Q: What does r2SCAN give for Fe migration by the vacancy mechanism in PtAl2 (Fm-3m) (on Al's site, paired with a vacancy of Al) (remark: not checked against measurements; activation energies built on it missed their lab check)?
A: The migration barrier (in all three dimensions) is 0.99 eV and the top of the highest hop in which the guest moves (above the lowest guest-vacancy pair) is 0.89 eV.

Task: estimate the r2SCAN result for Ca diffusion by exchange with a vacancy in orthorhombic Mo2C (No. 60) (Mo-site substitution plus Mo vacancy, a < c < b cell convention) (remark: not checked against measurements; activation energies built on it missed their lab check).
Answer: migration barrier (along [001]) 3.67 eV, upper bound on the migration barrier (within the (010) plane) 3.75 eV, upper bound on the migration barrier (in all three dimensions) 3.90 eV and top of the highest hop in which the guest moves (above the lowest guest-vacancy pair) 2.83 eV

Task: estimate the PBEsol on r²SCAN geometries result for Mg diffusion by exchange with a vacancy in trigonal Ta2N (No. 162) (substituting for Ta, as a complex with a vacant Ta site) (remark: not checked against measurements; activation energies built on it missed their lab check).
Answer: migration barrier (within the (001) plane) 3.86 eV, upper bound on the migration barrier (in all three dimensions) 4.37 eV and top of the highest hop in which the guest moves (above the lowest guest-vacancy pair) 1.57 eV

Q: What does optB86b-vdW on r²SCAN geometries give for Fe migration by the interstitial mechanism in IrSi (Pnma) (axes b < a < c) (remark: not checked against measurements)?
A: The migration barrier (along [010]) is 2.27 eV, the migration barrier (within the (100) plane) is 2.34 eV, the migration barrier (in all three dimensions) is 2.34 eV and the solution energy at the highest saddle (against bulk Fe) is 3.30 eV.